## CuMn2O4 in P4332
r2SCAN+U results
density: 5.40 g/cm³
energy above competing phases: 31 meV/atom
measured: CuMn2O4 (Fd-3m): density = 5.01 g/cm³

## tetragonal CuAl₃As₂Se₂ in P-4m2, No. 115, gap: HSE06, wavelength: 1550, thickness: 500
r2SCAN with independent particles and HSE06's gap, at 1550 nm results
refractive index at 1550 nm, if that lies below the direct gap: 2.68
birefringence at 1550 nm, if that lies below the direct gap: 0.040

## ZnTiN2 in Pna21, temperature: 300, mass of: N, mass: 7.0
Boltzmann equation in the hybrid HSE06, with N's mass set to 7 results
share of the lattice thermal conductivity that is tunnelling between modes at 300 K by the Boltzmann equation in HSE06, with one element's mass changed: 0.60 %
share of the heat-carrying phonons' scattering that is by four-phonon collisions at 300 K by the Boltzmann equation in HSE06, with one element's mass changed: 3.5 %
free path beyond which half of the heat is carried at 300 K by the Boltzmann equation in HSE06, with one element's mass changed: 194.8 nm
lattice thermal conductivity along a at 300 K by the Boltzmann equation in HSE06, with one element's mass changed: 29.08 W/(m K)
lattice thermal conductivity along b at 300 K by the Boltzmann equation in HSE06, with one element's mass changed: 29.26 W/(m K)
lattice thermal conductivity along c at 300 K by the Boltzmann equation in HSE06, with one element's mass changed: 29.63 W/(m K)

## orthorhombic Sc₃S₄ in Cmmm, No. 65
isotropic Eliashberg theory in PBEsol results
superconducting temperature by isotropic Eliashberg theory: 0.0 K

## α-cesium bifluoride in I4/mcm, No. 140
HSE06 results
computed band gap: 8.62 eV

## orthorhombic strontium digermanide
r2SCAN results
largest acousto-optic figure of merit for longitudinal sound: 383.34 10⁻¹⁵ s³/kg
largest Brillouin figure n⁷p²/ρv: 15459 10⁻⁹ m² s/kg
change of the mean refractive index with pressure: 79.40 10⁻³ per GPa
largest stress-optic coefficient: 55.1 per TPa

## rhombohedral Ti₃VS₆ in R-3, No. 148
r2SCAN results
volume: 17.8 Å³ per atom

## orthorhombic Sc₂HgN in Cmcm, No. 63
r2SCAN results
volume: 16.3 Å³ per atom

## orthorhombic ZrBi(041) surface in Cmcm, No. 63
r2SCAN results
surface energy: 0.84 J/m²

## Mg3UN4 in I4/mmm
r2SCAN with the gap of HSE06, with independent particles results
film's extinction coefficient k at 365 nm: 0.06
film's refractive index n at 365 nm: 3.04

## orthorhombic ZnBeO₂ in Pna2₁, No. 33
r2SCAN results
electronic permittivity by r2SCAN: 3.53

## A15 V₃Au
r2SCAN results
largest atomic moment: 1.16 μB
magnetisation: 0.00 T
size of the spin polarisation at Fermi level: 0.00 %
lead of parallel spins over the best other order: -42 meV per magnetic atom

## monoclinic Ta₂O₂(Se₂O₅)(SeO₃)₂ in Pc, No. 7
r2SCAN+rVV10 results
density: 5.56 g/cm³
energy above competing phases: 7 meV/atom
cohesive energy: 5.04 eV/atom

## tetragonal ordered Hg₀.₅Zn₀.₅BeSe₂ in I-42m, No. 121
r2SCAN+rVV10 results
volume: 21.0 Å³ per atom

## orthorhombic BaSm₂CoO₅ in Imm2, No. 44
r2SCAN+U results
density: 7.32 g/cm³
energy above competing phases: -31 meV/atom

## Ti2NbAl5 in P4/mmm
r2SCAN results
remark: the magnetic order is undecided
net magnetic moment: 0.04 μB per atom

## hexagonal SrNi₂Ge in P6₃/mmc, No. 194
r2SCAN results
volume: 19.0 Å³ per atom

## ZrNb2C2 in Immm
r2SCAN results
root-mean-square Fermi velocity: 5.56 10⁵ m/s
plasma frequency along a: 4.85 eV
plasma frequency along b: 4.44 eV
plasma frequency along c: 2.50 eV

## monoclinic KNdGeS₄ in P2₁, No. 4
r2SCAN+rVV10 results
remark: 4f moments left out
net magnetic moment: 0.00 μB per atom

## monoclinic PbSnS₂ in P2₁/m, No. 11, temperature: 600, bands: hse06, carriers: holes, doping: 19
perturbation theory (r2SCAN) results
electronic permittivity, as AMSET was given it: 12.0

## tavorite iron fluorosulfate in C2/c, No. 15
r2SCAN+U results
computed least direct gap: 2.75 eV

## rhombohedral FeCo₅Ga₂ in R-3m, No. 166, double counting: fixed, bands: r2scan, kelvin: 600
r2SCAN+DMFT at 600 K with a fixed double counting, paramagnetic, with an assumed rate for phonons results
resistivity at 600 K by DMFT: 173 μΩ cm
Seebeck coefficient at 600 K by DMFT: -15.2 μV/K

## orthorhombic Y₃TaN₄ in Cmmm, No. 65
r2SCAN results
volume: 13.2 Å³ per atom

## NaBa2ReO6 in Fm-3m
HSE06 results
computed band gap: 3.30 eV

## MgCdSeS in P3m1
r2SCAN+rVV10 results
formation energy: -1.15 eV per atom

## Zn3BeS4 in I-42m
r2SCANh results
remark: without LO-TO splitting
highest zone-center phonon frequency: 517 cm⁻¹

## rhombohedral Ba₃ZnO₄ in R-3c, No. 167
a model fitted to full electron-phonon transport (PBEsol, on bands fitted to HSE06's) results
best power factor with electrons, as a mean over directions, by a model fitted to full matrix elements: 2.9 μW/(cm K²)

## tetragonal ZrCo₂Si₂ in I4/mmm, No. 139
PBEsol results
volume: 13.1 Å³ per atom

## hexagonal CaIn₂P₂ in P6₃/mmc, No. 194
HSE06 results
formation energy: -0.71 eV per atom

## calcio-olivine (dicalcium silicate)
r2SCAN results
shear modulus: 53 GPa
Young's modulus: 135 GPa
measured: Ca2SiO4 (phase not stated): Young's modulus = 140 GPa

## rhombohedral Y₃Th₂ in R-3m, No. 166
optB86b-vdW results
net magnetic moment: 0.00 μB per atom

## rhombohedral KCu₃Te₃ in R-3, No. 148
r2SCAN results
density: 5.30 g/cm³
energy above competing phases: 28 meV/atom
cohesive energy: 3.12 eV/atom
states at Fermi level: 0.49 per eV per atom